With r2SCAN+rVV10, we obtain for a polar Pca2_1 Hf0.5Zr0.5O2(001) slab between the O faces of two IrO2(100) electrodes shorted together (8 cation planes thick, ordered alloy, rutile IrO2 strained to fit the film, abrupt single-domain model, polarization counted from cubic fluorite, with 1 O added for each outermost cation at its top interface, polarized away from the top interface, at the interface that the polarization points away from) (remark: not checked against measurements; the film became distorted at an interface; the film reconstructed here) an areal density of O(film)–O(electrode) contacts of 3.8 per nm², a minimum separation between O atoms of the film and O atoms of the electrode of 1.43 Å, a mean contact length d_mean between the film's oxygen and the electrode's oxygen of 1.45 Å, a surface density of contacts between the film's O and the electrode's Ir of 7.6 per nm², a minimum O(film)–Ir(electrode) interatomic distance d_min of 1.85 Å and an avg. contact length, film O to electrode Ir of 1.95 Å.